Calculated properties

- As<sub>2</sub>PN<sub>5</sub> (Cm, monoclinic): optB88-vdW (remark: doubtful: it includes the strain energy of another functional's geometry) energy of mixing from P3N5 and As3N5 in the Imm2 structure 76.43 meV/atom